Calculated properties

* ordered W₀.₂₅Mo₀.₇₅STe (space group P3m1), Cl on the S site (site 3 of 4), 1 in 16: r²SCAN+rVV10 (remark: doubtful) net spin magnetization integrated over the cell 0.233 μB, largest atomic spin magnetic moment 0.085 μB
* ordered Ba₀.₅Sr₀.₅Hf₀.₅Zr₀.₅O₃ (space group P4/mmm), Sb on the Zr site, 1 in 4: DFT (PBEsol) (remark: doubtful) net spin magnetization integrated over the cell 0.112 μB, largest atomic spin magnetic moment 0.032 μB
* TiPBr, neutral Br vacancy in a sheet, 36-atom cell: DFT (PBEsol) (remark: doubtful) net spin magnetization integrated over the cell 0.500 μB, largest atomic spin magnetic moment 0.036 μB
* Cs₂AgBiF₆ (space group Fm3̄m), neutral vacancy on the Cs sublattice, 30-atom cell: DFT (PBEsol) (remark: doubtful) net spin magnetization integrated over the cell 0.247 μB, largest atomic spin magnetic moment 0.055 μB
* GeCrTe3, neutral Te-on-Cr antisite in a sheet, 30-atom cell: DFT (PBEsol) net spin magnetization integrated over the cell 14 μB, largest atomic spin magnetic moment 2.683 μB
* ordered HfS₁.₅Se₀.₅ (space group P3m1), Nb on the Hf site (next to 6 S), under -1.5% of biaxial strain in the (0001) plane, 1 in 8: r²SCAN+rVV10 (remark: doubtful: the moment doesn't fit the electron count, so bands are partly filled on this k-mesh) net spin magnetization integrated over the cell 0.500 μB, largest atomic spin magnetic moment 0.329 μB
* BiSbS₃, neutral vacancy on the Sb sublattice in a sheet, 20-atom cell: r2SCAN meta-GGA net spin magnetization integrated over the cell 1 μB, largest atomic spin magnetic moment 0.162 μB
* 3C-SiC (space group F4̄3m), N on the C site, 1 in 16: DFT (PBEsol) (remark: doubtful) net spin magnetization integrated over the cell 0.107 μB, largest atomic spin magnetic moment 0.003 μB
* CaAs₂O₆ (space group P3̄1m), Sn on the As site, 1 in 6: r2SCAN meta-GGA net spin magnetization integrated over the cell 1 μB, largest atomic spin magnetic moment 0.071 μB
* ordered Cd₀.₂₅Zn₀.₇₅S₀.₇₅Se₀.₂₅ (space group R3m), Bi on the Cd site, 1 in 4: DFT-LDA net spin magnetization integrated over the cell 0.926 μB, largest atomic spin magnetic moment 0.494 μB
* GaSe, neutral Ga vacancy in a sheet, 36-atom cell: r2SCAN meta-GGA (remark: doubtful) net spin magnetization integrated over the cell 0.499 μB, largest atomic spin magnetic moment 0.015 μB
* InAlO₃ (space group P6₃/mmc), neutral vacancy on the In sublattice, 30-atom cell: DFT (PBEsol) net spin magnetization integrated over the cell 2.999 μB, largest atomic spin magnetic moment 0.284 μB
* Sn3GeSi2N8 (space group Pm), neutral N vacancy (site 3 of 8), 28-atom cell: PBE+D3 (remark: doubtful: the moment doesn't fit the electron count, so bands are partly filled on this k-mesh) net spin magnetization integrated over the cell 0.900 μB, largest atomic spin magnetic moment 0.467 μB
* buetschliite (K₂CaC₂O₆), neutral vacancy on the K sublattice, 33-atom cell: r2SCAN meta-GGA (remark: doubtful: the moment doesn't fit the electron count, so bands are partly filled on this k-mesh) net spin magnetization integrated over the cell 0.783 μB, largest atomic spin magnetic moment 0.069 μB
* ordered In₀.₅Ga₀.₅S₀.₅Se₀.₅, Pb on the In site in a sheet, 1 in 9: HSE06 hybrid DFT (remark: doubtful) net spin magnetization integrated over the cell 1 μB
* ordered TiPtGe₀.₅Si₀.₅ (space group P4̄m2), As on the Ge site, 1 in 4: optB88-vdW (remark: doubtful: the moment doesn't fit the electron count, so bands are partly filled on this k-mesh) net spin magnetization integrated over the cell 0.682 μB, largest atomic spin magnetic moment 0.096 μB